First-principles data

fluorinated bixbyite In2O3(111), with 3.4 F per nm², reaction InCl2* + F* + SiCl4(g) → InCl3* + SiFCl3(g) at a top In atom (originally bonded to 3 O and 3 F), 1.78 nm² cell
functional: RPBE//r2SCAN+rVV10
remark: not checked against measurements; a state may be metastable
reaction energy of the ligand's uptake: -0.54 eV

amorphous Al2O3 with 7.2 F/nm², reaction Al(OCH3)* + F* + CH3OH(g) → Al(OCH3)2* + HF(g) at a top Al atom (originally bonded to 2 O and 2 F), surface area of 1.11 nm² per cell
functional: HSE06-D3(BJ)//r2SCAN+rVV10
remark: not checked against measurements; one patch of a glass that a learned potential made; the surface is metastable, as it has a lower form
reaction energy of the ligand's uptake: 0.49 eV

LaF3(0001), reaction La(CH3COO)* + F* + CH3COOH(g) → La(CH3COO)2* + HF(g) at a top La atom (originally bonded to 9 F), surface area of 1.33 nm² per cell
functional: r2SCAN+rVV10
remark: not checked against measurements
reaction energy of the ligand's uptake: -0.21 eV

bare β-Ga2O3(010), reaction Ga(acac)* + Hacac(g) → Ga(acac)2* + H* (on O) at a top Ga atom (originally bonded to 3 O), 1.37 nm² cell
functional: RPBE//r2SCAN+rVV10
remark: not checked against measurements; a state may be metastable; crowded by its periodic images; the surface is metastable, as it has a lower form
reaction energy of the ligand's uptake: -1.61 eV

fluorinated wurtzite ZnO(10-10) with 11.9 F/nm², reaction Zn(CH3COO)* + F* + CH3COOH(g) → Zn(CH3COO)2* + HF(g) at a top Zn atom (originally bonded to 4 F and 1 O), surface area of 1.34 nm² per cell
functional: rev-vdW-DF2//r2SCAN+rVV10
remark: not checked against measurements; the surface is metastable, as it has a lower form
reaction energy of the ligand's uptake: -0.79 eV

bare anatase TiO2(101), reaction Ti(HCOO)3* + HCOOH(g) → Ti(HCOO)4* + H* (on O) at a top Ti atom (originally bonded to 5 O), 1.55 nm² cell
functional: rev-vdW-DF2//r2SCAN+rVV10
remark: not checked against measurements; a state may be metastable; the last uptake includes an O atom's return to its site
reaction energy of the ligand's uptake: -1.06 eV

bare (110) surface of rutile SnO2, reaction Sn(tfac)* + Htfac(g) → Sn(tfac)2* + H* (on O) (tfac = trifluoroacetylacetonate) at a top Sn atom (originally bonded to 5 O), surface area of 1.29 nm² per cell
functional: rev-vdW-DF2//r2SCAN+rVV10
remark: not checked against measurements; a state may be metastable; crowded by its periodic images; sensitive to the slab's thickness
reaction energy of the ligand's uptake: 0.00 eV

α-AlF3(01-12) with one added AlF3 unit, reaction Al* + NMe3(g) → Al(NMe3)* at the added Al atom (originally bonded to 5 F), 1.92 nm² cell
functional: r2SCAN+rVV10
remark: not checked against measurements; a state may be metastable
reaction energy of the ligand's uptake: -1.23 eV

(100)-oriented β-ZrF4 surface, reaction Zr(C2H5)2* + F* + Zn(C2H5)2(g) → Zr(C2H5)3* + ZnF(C2H5)(g) at a top Zr atom (originally bonded to 6 F), surface area of 1.54 nm² per cell
functional: RPBE//r2SCAN+rVV10
remark: not checked against measurements
reaction energy of the ligand's uptake: 1.71 eV

clean (0001)-oriented surface of La2O3 in the hexagonal phase, reaction LaCl3(PMe3)* + PMe3(g) → LaCl3(PMe3)2* at a top La atom (originally bonded to 6 O), surface area of 1.20 nm² per cell
functional: r2SCAN+rVV10
remark: not checked against measurements; a state may be metastable; the last uptake includes an O atom's return to its site
reaction energy of the ligand's uptake: -0.53 eV

amorphous GaF3, reaction Ga* + F* + HCl(g) → GaCl* + HF(g) at a top Ga atom (originally bonded to 5 F), 1.39 nm² cell
functional: rev-vdW-DF2//r2SCAN+rVV10
remark: not checked against measurements; one site of one small amorphous model
reaction energy of the ligand's uptake: -0.38 eV

Co(0001) slab with an adatom, reaction Co* + Hacac(g) → Co(acac)* + 0.5 H2(g) at the added Co atom (originally bonded to 3 Co), surface area of 1.31 nm² per cell
functional: rev-vdW-DF2//r2SCAN+rVV10
remark: not checked against measurements; a state may be metastable
reaction energy of the ligand's uptake: -1.34 eV

amorphous-phase HfF4, reaction Hf(OCH3)* + F* + Si(CH3)3(OCH3)(g) → Hf(OCH3)2* + SiF(CH3)3(g) at a top Hf atom (originally bonded to 6 F), surface area of 1.39 nm² per cell
functional: HSE06-D3(BJ)//r2SCAN+rVV10
remark: not checked against measurements; one site of one small amorphous model
reaction energy of the ligand's uptake: -0.43 eV

ZnF2(110) carrying one additional ZnF2 formula unit, reaction Zn(hfac)* + F* + Hhfac(g) → Zn(hfac)2* + HF(g) at the added Zn atom (originally bonded to 5 F), surface area of 1.65 nm² per cell
functional: HSE06-D3(BJ)//r2SCAN+rVV10
remark: not checked against measurements
reaction energy of the ligand's uptake: -0.33 eV

NiCl2(10-14), reaction Ni(HCOO)* + Cl* + HCOOH(g) → Ni(HCOO)2* + HCl(g) at a top Ni atom (originally bonded to 5 Cl), 1.44 nm² cell
functional: r2SCAN+rVV10
remark: not checked against measurements
reaction energy of the ligand's uptake: 0.30 eV

ScF3(100) at its fivefold site, reaction ScI2* + F* + SiI4(g) → ScI3* + SiFI3(g) at a top Sc atom (originally bonded to 5 F), 1.62 nm² cell
functional: HSE06-D3(BJ)//r2SCAN+rVV10
remark: not checked against measurements; a state may be metastable
reaction energy of the ligand's uptake: 0.72 eV

bare MgO(100), reaction Mg(OCH3)* + CH3OH(g) → Mg(OCH3)2* + H* (on O) at a top Mg atom (originally bonded to 5 O), 1.41 nm² cell
functional: ωB97M-V//r2SCAN+rVV10
remark: not checked against measurements; a state may be metastable
reaction energy of the ligand's uptake: -1.43 eV

SnF4(001), reaction Sn(hfac)3* + F* + Hhfac(g) → Sn(hfac)4* + HF(g) at a top Sn atom (originally bonded to 6 F), surface area of 1.65 nm² per cell
functional: RPBE//r2SCAN+rVV10
remark: not checked against measurements; a state may be metastable; crowded by its periodic images
reaction energy of the ligand's uptake: 1.87 eV

F-terminated m-HfO2(-111) (18.3 F nm⁻²), reaction Hf(NMe2)2* + F* + HNMe2(g) → Hf(NMe2)3* + HF(g) at a top Hf atom (originally bonded to already come out onto the surface, 6.3 Å from its site, and has 6 F), on a reconstructed surface, cell area 1.31 nm²
functional: HSE06-D3(BJ)//r2SCAN+rVV10
remark: not checked against measurements; the surface has many rebuilt forms, and lower ones may exist; the surface is metastable, as it has a lower form
reaction energy of the ligand's uptake: 0.96 eV

(110) surface of α-PdCl2, reaction Pd(NH3)* + NH3(g) → Pd(NH3)2* at a top Pd atom (originally bonded to 4 Cl), surface area of 1.55 nm² per cell
functional: HSE06-D3(BJ)//r2SCAN+rVV10
remark: not checked against measurements
reaction energy of the ligand's uptake: -1.19 eV

clean (-111)-oriented slab of monoclinic HfO2, reaction Hf(OiPr)3* + iPrOH(g) → Hf(OiPr)4* + H* (on O) at a top Hf atom (originally bonded to 6 O), surface area of 1.31 nm² per cell
functional: RPBE//r2SCAN+rVV10
remark: not checked against measurements; a state may be metastable; crowded by its periodic images; the last uptake includes an O atom's return to its site
reaction energy of the ligand's uptake: -0.87 eV

amorphous-phase AlOF, reaction Al(OCH3)2* + F* + CH3OH(g) → Al(OCH3)3* + HF(g) at a top Al atom (originally bonded to 4 F and 2 O), on a reconstructed surface, cell area 1.39 nm²
functional: r2SCAN+rVV10
remark: not checked against measurements; one site of one small amorphous model
reaction energy of the ligand's uptake: 0.34 eV

YF3(010), reaction Y(C2H5)* + F* + C2H6(g) → Y(C2H5)2* + HF(g) at a top Y atom (originally bonded to 8 F), surface area of 1.66 nm² per cell
functional: ωB97M-V//r2SCAN+rVV10
remark: not checked against measurements
reaction energy of the ligand's uptake: 2.99 eV

CoCl2(10-14), reaction Co(NMe3)* + NMe3(g) → Co(NMe3)2* at a top Co atom (originally bonded to 5 Cl), surface area of 1.49 nm² per cell
functional: RPBE//r2SCAN+rVV10
remark: not checked against measurements
reaction energy of the ligand's uptake: 0.55 eV

ZnCl2(100) (δ polymorph), reaction Zn(NMe2)* + Cl* + HNMe2(g) → Zn(NMe2)2* + HCl(g) at a top Zn atom (originally bonded to 4 Cl), surface area of 1.82 nm² per cell
functional: r2SCAN+rVV10
remark: not checked against measurements
reaction energy of the ligand's uptake: 0.83 eV

bare bixbyite Y2O3(111), reaction Y* + Hhfac(g) → Y(hfac)* + H* (on O) at a top Y atom (originally bonded to 5 O), 1.94 nm² cell
functional: r2SCAN+rVV10
remark: not checked against measurements; a state may be metastable
reaction energy of the ligand's uptake: -3.72 eV

LaCl3(10-10), reaction La* + Cl* + HI(g) → LaI* + HCl(g) at a top La atom (originally bonded to 8 Cl), surface area of 1.96 nm² per cell
functional: HSE06-D3(BJ)//r2SCAN+rVV10
remark: not checked against measurements
reaction energy of the ligand's uptake: -0.18 eV

amorphous SiO2 presenting 1.4 free OH per nm², reaction Si* + CF3COOH(g) → Si(CF3COO)* + H* (on O) at a top Si atom (originally bonded to 4 O), surface area of 1.45 nm² per cell
functional: rev-vdW-DF2//r2SCAN+rVV10
remark: not checked against measurements; one patch of a glass that a learned potential made; the site is in a strained three-membered ring; the surface is metastable, as it has a lower form
reaction energy of the ligand's uptake: -1.40 eV

MgCl2(10-14), reaction Mg* + Cl* + H(Me2amd)(g) → Mg(Me2amd)* + HCl(g) (Me2amd = N,N'-dimethylacetamidinate) at a top Mg atom (originally bonded to 5 Cl), surface area of 1.56 nm² per cell
functional: HSE06-D3(BJ)//r2SCAN+rVV10
remark: not checked against measurements
reaction energy of the ligand's uptake: 0.41 eV

(-111)-oriented β-ZrF4 surface, reaction Zr* + PMe3(g) → Zr(PMe3)* at a top Zr atom (originally bonded to 6 F), surface area of 1.80 nm² per cell
functional: HSE06-D3(BJ)//r2SCAN+rVV10
remark: not checked against measurements; a state may be metastable
reaction energy of the ligand's uptake: -1.26 eV

clean (-111)-oriented slab of monoclinic ZrO2, reaction Zr* + CH3OH(g) → Zr(OCH3)* + H* (on O) at a top Zr atom (originally bonded to 6 O), surface area of 1.33 nm² per cell
functional: RPBE//r2SCAN+rVV10
remark: not checked against measurements
reaction energy of the ligand's uptake: -0.62 eV

MnCl2(10-14), reaction Mn(CH3)* + Cl* + CH4(g) → Mn(CH3)2* + HCl(g) at a top Mn atom (originally bonded to 5 Cl), surface area of 1.58 nm² per cell
functional: r2SCAN+rVV10
remark: not checked against measurements; a state may be metastable
reaction energy of the ligand's uptake: 2.68 eV